1. orthorhombic Cu2GeS3(100) surface (space group Imm2), 9.4 Å thick layer: N12 ionization energy 5.11 eV
2. trigonal Hf2VCN2 (space group P3m1), Zr_Hf (next to 6 N), sublattice concentration 1/8: BEEF-vdW (remark: doubtful: it includes the strain energy of another functional's geometry) energy of substitution 0.14 eV
3. rhombohedral SrCaNiZn(11-20) surface (space group R3m), 4.2 Å thick layer: AM05 electronic DOS in a window of about ±0.2 eV centered on the Fermi energy 0.417 states/eV per atom
4. orthorhombic SrS2O (space group Aea2): GGA-PBEsol effective mass of electrons 0.86 m₀
5. tetragonal Au5InGe (space group P4/mmm), Sn_In, sublattice concentration 1/4: r2SCAN meta-GGA electronic DOS in a window of about ±0.4 eV centered on the Fermi energy 0.310 states/eV per atom
6. monoclinic SrCa2YSe4 (space group P2/m), Ca_Y×, supercell size: 32 atoms, reference: pure elements: HSE06 hybrid DFT (remark: doubtful: it includes the strain energy of another functional's geometry) energy of formation -0.67 eV
7. RhCo3 (space group P63/mmc), neutral Rh-on-Co antisite, 24-atom cell, Co-rich: PET-OMat-S (machine-learned potential) energy of formation 0.10 eV
8. tetragonal BiSeO (space group I4/mmm), P_Se, sublattice concentration 1/10: r2SCAN meta-GGA unit-cell edge length a 3.985 Å, unit cell dimension c 15.56 Å, mean dopant–nearest-neighbour distance 2.208 Å, volume change per atom -0.385 %
9. D011 NiAl3, Fe_Al (3-fold site), dopant: Fe, 4.17%: GGA-PBEsol unit-cell edge length a 6.597 Å, b-axis length 7.282 Å, unit cell dimension c 4.727 Å, mean dopant–neighbour distance over the 3 closest atoms 2.530 Å, volume change per atom -1.202 %
10. ScTe (space group P63/mmc), (11-20) surface, 4.1 Å film: HISS calculated E_gap 0.00 eV
11. YFe2Ge2 (space group I4/mmm), Ru substituting for Fe, 1 in 10: vdW-DF2 electronic DOS in a window of about ±0.4 eV centered on the Fermi energy 0.961 states/eV per atom, degree of spin polarisation around EF -24.38 %, total magnetic moment per cell 3.308 μB, highest spin moment of any atom 0.551 μB
12. monoclinic NaLi3C4N4 (space group Pm): PET-OMat-S+D3(BJ) (machine-learned potential) highest Gamma-point phonon wavenumber of the calculated cell 2150 cm^-1, excess enthalpy over a mechanical mixture of Pnma LiCN and Pnma NaCN 7.397 meV atom⁻¹
13. monoclinic Pb5SSe3Te(010) surface (space group Cm), 4.3 Å thick layer: HISS CBM depth below vacuum 3.09 eV
14. monoclinic Sn5Ge5Si2 (space group Pm), Sb_Ge (next to 2 Ge and 2 Sn), sublattice concentration 1/10: GGA-PBEsol electronic DOS in a window of about ±0.4 eV centered on the Fermi energy 0.184 states/eV per atom
15. AuHS (space group Aem2), neutral S-on-Au antisite, 48-atom cell: DFT-LDA (remark: doubtful) total magnetic moment per cell 0.033 μB, highest spin moment of any atom 0.008 μB
16. orthorhombic VPt2Pd6(100) surface (space group Fmmm), 5.8 Å thick layer: PET-OMat-S (machine-learned potential) surface energy per unit area 1.74 J m⁻²
17. monoclinic Mg2HfZr3N6(010) surface (space group C2/m), 4.8 Å thick layer: GGA-PBEsol calculated E_gap 0.00 eV
18. monoclinic MoAl5 (space group C2/c), Re_Mo, sublattice concentration 1/6: GGA-PBEsol electronic DOS in a window of about ±0.4 eV centered on the Fermi energy 0.293 states/eV per atom
19. orthorhombic FeZn2(001) surface (space group Cmcm), 6.3 Å thick layer: HISS electronic DOS in a window of about ±0.2 eV centered on the Fermi energy 0.289 states/eV per atom, highest spin moment of any atom 3.369 μB
20. Pb8S5Se3 (space group Pmm2), neutral H interstitial, 32-atom cell, from the pure elements: r2SCAN+rVV10 energy of formation 1.35 eV
21. monoclinic ordered NbTe0.5Se2.5 (space group Pm): rev-vdW-DF2 electronic DOS in a window of about ±0.4 eV centered on the Fermi energy 0.391 states/eV per atom
22. InGa7Se4S4 (space group Pm): PBEsol0 calculated largest energy gap near the Fermi level 2.594 eV, calculated ε(lowest unoccupied) − ε(highest occupied) 2.594 eV
23. AuGaBrI3 (space group P1), sheet, 1 layer: DFT-LDA effective mass of electrons 1.62 m₀
24. hexagonal Sc3ZnGa3Ge2 (space group P-62m): r2SCAN+D3(BJ) average volume per atom 17.2 Å3/atom